Calculated properties

Formula & Method & Remark & Cahill-Watson-Pohl minimum thermal conductivity at T = 300 K [W/m-K] & Cahill-Pohl minimum thermal conductivity at high temperature [W/m-K] & Longitudinal elastic wave speed [km/s] & Shear-wave velocity V$_{S}$ [km/s] \\
\hline
glassy silicon aluminum oxynitride (Si$_{0.64}$Al$_{0.36}$O$_{0.693}$N$_{0.751}$) & r²SCAN+rVV10 & a learned potential made the glass & 1.4 & 2.0 & 8.54 & 4.82 \\
glassy InSnZnO$_{x}$ (In:Sn:Zn = 54:25:21) & r²SCAN+rVV10 & a learned potential made the glass & 0.91 & 1.0 & 4.95 & 2.50 \\
amorphous Si80Na15Zn5 oxide & r²SCAN+rVV10 & a learned potential made the glass & 0.98 & 1.1 & 5.31 & 3.17 \\
amorphous As31Ge26Ga12Se31 & r²SCAN+rVV10 & a learned potential made the glass; its conductivities tend to be high & 0.40 & 0.42 & 3.08 & 1.72 \\
amorphous Si75Zr25 oxide & r²SCAN+rVV10 & a learned potential made the glass & 0.94 & 1.1 & 5.27 & 3.05 \\
amorphous Al78Ta14Zr8 oxide & r²SCAN+rVV10 & a learned potential made the glass & 1.2 & 1.5 & 6.59 & 3.56 \\
glassy Se$_{0.4}$Te$_{0.31}$Si$_{0.29}$ & r²SCAN+rVV10 & a learned potential made the glass; its conductivities tend to be high & 0.22 & 0.23 & 2.09 & 1.11 \\
amorphous Hf$_{0.79}$Ta$_{0.21}$O$_{2.105}$ & r²SCAN+rVV10 & a learned potential made the glass & 0.84 & 0.92 & 4.39 & 2.31 \\